gaseous Mo(CH3)3Cl2; ωB97M-V//ωB97X-D3(BJ); lowest-energy spin multiplicity 2
individual tungsten adatom on a two-monolayer pseudomorphic niobium film on Mo(110); r²SCAN+rVV10 (remark: the added element's arrangement is assumed); distance to the closest Nb atom at the energetically most favorable site 2.45 Å; adatom height at the lowest-energy site, relative to the outermost atom of the clean surface 1.73 Å; Bader charge at the preferred adsorption site -0.56 e; abs(μ$_{spin}$) on the adatom (Hirshfeld, lowest site) 0.00 μ_B
bare α-Al2O3(0001), ligand transfer O* + COF2 → O-COF* + F*, which hands F to a top Al atom (originally bonded to 3 O), 1.37 nm² cell; r²SCAN+rVV10 (remark: the saddle covers only a later part of the step); zero-point correction to the activation barrier from the adsorbed state -0.02 eV; ZPE correction to the transition-state energy (vs. separated reactants) 0.03 eV
α-cristobalite SiO$_2$(101) slab with a surface concentration of 4.9 F atoms per nm², etch step (*O)2SiF2 + Cl(g) → (*O)SiClF2 + *O• (Cl• breaking the Si-O back bond, from the Si side; once the site has reacted with 1 HF), 1.63 nm² cell; r²SCAN+rVV10 (remark: without the halogen atom's spin-orbit coupling); ZPE correction to the transition-state energy (vs. separated reactants) -0.04 eV; zero-point correction to the adsorption energy before reaction 0.01 eV; ΔE$_{ZPE}$ for the reaction, from isolated reactants to product -0.02 eV
wurtzite aluminium nitride, S-vacancy pair (S$_\text{N}$–Va$_\text{Al}$), net spin 1 μB at charge -1 and 0 μB at charge -2; HISS (remark: from an extrapolated curve; such barriers missed their lab check, and real ones can be far lower); classical hole trapping barrier from configuration-coordinate potential energy curves, defect charge -2 before capture 1.43 eV
amorphous Ga-Zn oxide (Ga:Zn = 1:1), Ga atom (bonded to 4 O; 3.62 Å from the defect) at an O vacancy holding one H (charge -1; as H on metal; the missing O was bonded to 1 Ga and 3 Zn; nearest metals Zn at 1.7 Å, Zn at 1.9 Å, Ga at 2.2 Å, Zn at 2.6 Å and Ga at 3.2 Å); r²SCAN (remark: not checked against measurements; a learned potential made the glass; metals trap two of the electrons; without the cell's charged background, about 0.2 eV higher per unit of positive charge; with the core hole its sign may differ); initial-state Ga 1s core-level shift (CLS) from the mean Ga binding energy in the defect-free film 0.09 eV; initial-state chemical shift of the Ga 1s XPS binding energy from the same atom's defect-free value -0.19 eV
ZnO (zinc monoxide) [P6$_3$mc], arsenic on the oxygen sublattice at a threading mixed dislocation with b = 1/3⟨11-23⟩, Burgers vector 1/3⟨11-23⟩, line along [0001], glide plane (1-100), lowest core structure found, one defect per 10.4 Å of line; r²SCAN; d$_{NN}$(As), bulk, q = +1 2.39 Å; Löwdin charge of As in the bulk, charge state +1 -0.88 e; Hirshfeld μ(As), bulk site, charge state +1 0.87 μ_B
IrAl [Pm-3m], K migration by the vacancy mechanism, on Ir's site, paired with a vacancy of Ir; optB86b-vdW on r²SCAN geometries (remark: not checked against measurements; an upper bound; activation energies built on it missed their lab check); migration energy for three-dimensional diffusion 4.35 eV; highest saddle-point energy for solute jumps, relative to the most stable solute–vacancy pair 1.00 eV
polar orthorhombic (Pca21) HfO2 with Y on 12.5% of the cation sites and compensating vacancies on 3.12% of the O sites, (001) film at +2% biaxial strain, one quasi-random Hf28Y4O62 cell; r²SCAN+rVV10; average Bader charge of Y 2.25 e; average Bader charge of Hf 2.73 e; average Bader charge of O -1.38 e
octafluorocyclobutane adsorbed on chlorinated monoclinic HfO2(-111), with 2.3 terminal Cl and 6.9 bridging Cl per nm², coverage 0.76 per nm², intact; RPBE-D3//r²SCAN+rVV10 (remark: not checked against measurements); energy of adsorption, negative when adsorption is favorable -0.22 eV
the third transition state in the aqueous cleavage of the Si-N bond of Si(NH2)(OH)2-NHSiH3 (a cluster model of silicon nitride) by HF2⁻ with NH4⁺, 3 further explicit waters, etchant at 1 mol/L, its parts already together, associative path; at this point: H transfer; B3LYP-D4/C-PCM; Si–N distance to the leaving group 1.988 Å; absolute value of the imaginary frequency 722 1/cm
reaction Ni(CH2CHCH2)(Cp)* → Ni(CH2CHCH)(Cp)* + H* on Al/Ni-terminated NiAl(110) precovered with 22.4 Ni per nm², 0.94 nm² cell; harmonic transition-state theory on rev-vdW-DF2 (remark: this method missed its lab check on clean surfaces' barriers; the surface itself rearranges; the program warned about an electronic state; an adsorbate's ring lies on the surface, and has nearly left its metal; an adsorbed state may be short-lived; the layer rearranges into a higher form than its reference, and a lower one may exist; only an estimate, as no saddle converged; may be too fast, as any rise to the separated fragments isn't counted); log₁₀ of the forward rate constant k$_f$ (s⁻¹) at 200 °C 8.3; log₁₀ of the forward rate constant k$_f$ (s⁻¹) at 300 °C 9.1; log₁₀ of the forward rate constant k$_f$ (s⁻¹) at 400 °C 9.6
Pt(111)/Pca2_1-Hf$_{0.5}$Zr$_{0.5}$O$_2$(111)/Pt(111) junction in short circuit, 6 cation planes thick, ordered alloy, fcc Pt strained to fit the film, abrupt single-domain model, polarization counted from cubic fluorite, with 1/2 O added for each outermost cation at its top interface, polarized toward the top interface; PBEsol on r²SCAN+rVV10 geometries (remark: not checked against measurements; an electrode reconstructed; the film became distorted at an interface); out-of-plane electric field in the film (negative when opposite to the polarization) 5.8 MV/cm
near-interface V_O–N defect in the m-HfO$_2$(001)/a-SiO$_2$ stack, 0.5 Å into the monoclinic HfO2 from interface 2; HISS (remark: one site in one model; shallow levels aren't counted); stable charge state with the Fermi level at the VBM of monoclinic HfO$_2$ 2 e; lowest-energy charge state with E$_F$ at the CBM of monoclinic HfO$_2$ -1 e
HfF$_4$(100) with a single HfF$_4$ unit added, reaction HfI3* + F* → HfFI3(g) at the added Hf atom (originally bonded to 6 F), 1.52 nm² cell; RPBE//r²SCAN+rVV10 (remark: not checked against measurements); etch product desorption energy -0.64 eV
antipolar Pbca-HfO$_2$ with 6.25% of the host cations replaced by lutetium and 1.56% of the oxygen sites left vacant to compensate, clamped to the polar phase's (111) plane at 0% biaxial strain, in its own lowest orientation, one quasi-random Hf30Lu2O63 cell; GGA-PBEsol (remark: not checked against measurements); total energy relative to the ferroelectric orthorhombic (Pca2_1) film -12.6 meV per formula unit
amorphous indium gallium zinc oxide with an atomic ratio of In:Ga:Zn = 10:1:1, O atom (neighbours In at 2.05 Å (which has 5 O), In at 2.15 Å (6 O), In at 2.22 Å (6 O); 2.71 Å from the defect) at interstitial H (charge -1; as H on metal; nearest metals In at 1.8 Å, Zn at 2.2 Å, In at 2.8 Å, In at 3.2 Å and In at 3.2 Å); LAK ΔSCF on r²SCAN geometries (remark: not checked against measurements; a learned potential made the glass; usually not the lowest form at this charge; includes a lasting rearrangement of the glass; without the cell's charged background, about 0.2 eV higher per unit of positive charge); O 1s core-level shift (CLS) from the mean O binding energy in the pristine film -0.66 eV
Ge(100)-p(2×2) (clean, buckled dimers), S atom (in SH; bonded to H, and to Ge of the surface) of the adsorbed product of the step H2S → SH* + H* (H2S dissociates at a bond to H), coverage 0.78 per nm²; r²SCAN on r²SCAN+rVV10 geometries (remark: the product may have lower forms); atoms-in-molecules (AIM) charge on S in the ground state -0.37 e; final-state partial charge on S from Bader analysis, including the charge of the core hole -0.25 e; ΔN$_{Bader}$ of the adsorbate (core-hole state minus ground state, overestimates charge transfer) 0.47
reaction TaCp(NH)* + H* → Ta(NH)* + CpH* on N-terminated ε-TaN(10-11); harmonic transition-state theory on optB88-vdW//rev-vdW-DF2 (remark: the same calculation in rev-vdW-DF2 missed its lab check on barriers; the saddle has no imaginary mode on a rigid slab; the surface itself rearranges; the saddle is only one stage's, and another may be higher; DFT didn't follow the whole path; the saddle is mainly another motion than the bond's breaking); log10 of the forward rate constant in s⁻¹ at 200 °C, per site at unit coverages -27.3; log10 of the forward rate constant in s⁻¹ at 300 °C, per site at unit coverages -20.3; log10 of the forward rate constant in s⁻¹ at 400 °C, per site at unit coverages -15.4; 300 °C reverse rate constant per site at unit coverages, log10(k/s⁻¹) -6.6
β-trisilicon tetranitride, B-Si pair (B$_\text{Si}$–Si$_\text{N}$), on the N site with 3 Si neighbours at a mean 1.73 Å, net spin 1 μB at charge +1 and 0 μB at charge 0; HSE (remark: the same atoms are lower as another defect); ΔQ (+1/0) 1.08 amu^½ Å; largest shift in atomic position between the relaxed +1 and 0 charge states 0.18 Å
initially bare Cu(110), then modified (added N: 5.6 per nm²), recoil ejection of N from the surface, kick along the outward normal to the N atom, which has 4 N-Cu bonds to the surface and is outermost, 0.72 nm² cell at 0 K; r²SCAN molecular dynamics (remark: this method missed its lab check on differences between elements' cohesive energies; from the kinematics of one elastic head-on hit from behind, so not a sputtering threshold); He ion energy required to give the threshold recoil in a head-on elastic collision 8.09 eV; Ne ion energy required to give the threshold recoil in a head-on elastic collision 5.79 eV; Ar ion energy required to give the threshold recoil in a head-on elastic collision 7.28 eV; Kr ion energy required to give the threshold recoil in a head-on elastic collision 11.4 eV; Xe ion energy required to give the threshold recoil in a head-on elastic collision 16.1 eV; minimum incident electron energy to transfer the threshold recoil energy 34.6 keV
clean (110)-oriented GaP surface, reaction H2O(g) → OH* + H* (dissociative adsorption; OH goes to the Ga atom and H to the P atom) at two bonded surface atoms (bare Ga and bare P), 1.25 nm² cell; r²SCAN+rVV10 (remark: not checked against measurements); initial-state adsorption energy ΔE$_{ads}$ (negative if energetically favourable) -1.10 eV; reaction energy ΔE$_r$ with respect to the isolated reactants -0.80 eV
bulk LaCl3 [P63/m], etch reaction LaCl3(s) + CH3OH(g) → LaCl2(OCH3)(g) + HCl(g); r²SCAN+rVV10; net reaction energy per atom removed 3.92 eV
BN (boron nitride) [F$\bar{4}$3m], C-C pair (C$_\text{N}$–C$_\text{N}$), charge +1, spin 1/2, about C2v symmetry, nucleus: B with 4 N at 1.56 to 1.57 Å, 2.82 Å from the atom with the most spin; PBEsol on HSE06 geometries; ¹¹B Fermi contact term A$_{iso}$ -1.75 MHz; b(¹¹B) (A∥ = a + 2b) -0.28 MHz; boron-11 quadrupole coupling constant (QCC) -0.09 MHz; local spin population from Voronoi analysis -0.001 electrons